{"formula": "amorphous In-Zn-O with In:Zn = 1:3", "case": "Zn atom (bonded to 4 O; 3.71 Å from the defect) at an O vacancy holding one H (charge +1; as H on metal; the missing O was bonded to 4 Zn; nearest metals Zn at 1.7 Å, Zn at 2.0 Å, Zn at 2.4 Å, Zn at 2.6 Å and Zn at 3.4 Å)", "xc": "LAK on r2SCAN geometries", "remark": "such values missed their lab check; a learned potential made the glass; includes a lasting rearrangement of the glass; the sign means little, as η is near 1", "C_Q (e²qQ/h) of ⁶⁷Zn [MHz]": 20.9}
{"formula": "decomposition of chemisorbed or physisorbed CH₃N(C)CH₂CH₂N(C)CH₃ to surface-bound CH₃N(C)CH₂CH₂N(C)CH₂ and H on Al/Co-terminated CoAl(110)", "xc": "optB88-vdW//rev-vdW-DF2", "remark": "not checked against measurements", "reaction energy with each species adsorbed separately [eV]": 0.45}